DFT results

r²SCAN on r²SCAN+rVV10 geometries gives the adsorbed product of the step O-Ta(NtBu)(NEt2)2* + H2O → O-Ta(NtBu)(NEt2)(OH)* + HNEt2 (earlier: Ta(NtBu)(NEt2)3 binds at O-H and loses NEt2 as HNEt2) on hydroxylated hexagonal La2O3(0001), with 10.0 OH per nm² (coverage 0.83 per nm²) (remark: one of several forms of this termination; the surface is metastable, as it has a lower form; the product may have lower forms) a ΔE<sub>vac</sub> (adsorbate-covered minus adsorbate-free surface) of 0.50 eV. HSE06-D3(BJ)//r²SCAN+rVV10 predicts that the reaction Cu* + HCl(g) + 2 CO(g) → Cu vacancy holding 1 H + CuCl(CO)2(g) at a top Cu atom (originally bonded to 1 O) on Cu<sub>2</sub>O (111) surface, no adsorbates (surface area of 1.24 nm² per cell) (remark: not checked against measurements; its electronic state is in doubt) has a ΔE<sub>rxn</sub> per atom removed (overall reaction) of 0.12 eV. r²SCAN gives the bound B–vacancy pair, with the vacancy on the C site, in ZrC (Fm-3m) (B coordinated by 6 Zr) (remark: rough, from a coarse k-mesh) a defect relaxation volume of 2.7 Å3. RPBE//rev-vdW-DF2 gives the reaction H2O* → OH* + H* on Ru(0001) precovered with 5.9 C2H5 per nm² (1.02 nm² cell) an activation energy from the adsorbed reactant of 1.11 eV, a transition-state energy relative to the separately adsorbed products of 1.01 eV and a saddle-point energy with respect to the gaseous reactant of 1.12 eV. RPBE//r²SCAN+rVV10 gives fluorinated m-HfO<sub>2</sub>(001), 7.6 bridging F nm⁻², after an uptake of 3.8 HF nm⁻² (surface area of 1.05 nm² per cell) (remark: the starting surface has a lower form) a shift of the vacuum level from the unmodified surface, relative to the potential deep in the slab of 0.21 eV. GGA-PBEsol gives the band of the symmetric Ir-Si stretch of SiH bonded to three Ir (mixed with the bend of IrH bonded to 9 Ir and Si; 2 modes per cell) at the reacting site after the step SiH2Cl* → SiH2* + Cl* (earlier: SiH2Cl2 dissociates at its bond to Cl) on bare (111)-oriented Ir (in-plane cell area of 1.0 nm²) (remark: one H had left the Si atom beforehand, which the equation doesn't show; the product may have lower forms) a mean internuclear distance r of the bonds taking part in the stretch of 2.321 Å. r²SCAN+rVV10 predicts that a top Y atom (originally bonded to 5 O) carrying 3 CF3COO (the surface has 3 H on its O atoms) on pristine bixbyite Y<sub>2</sub>O<sub>3</sub>(111) surface (surface area of 1.94 nm² per cell) (remark: a state may be metastable) has a Bader charge of the Y atom of 2.25 e, a sum of the Bader charges of the ligands of -2.64 e, an outward shift of the Y atom of 0.15 Å, a shortest yttrium–surface bond length of 2.19 Å and a no. of Y-surface bonds left of 4. transition-state theory on r²SCAN+rVV10 with PBEsol's prefactor predicts that a single Mn adatom at an A step (with a square microfacet) of Rh(111) (remark: this method missed its lab check on barriers; the slab's magnetism may be an artefact) has a hop frequency per pathway on the terrace at 25 °C of 2.9e+10 s⁻¹ and a hop frequency per pathway on the terrace at 100 °C of 7e+10 s⁻¹.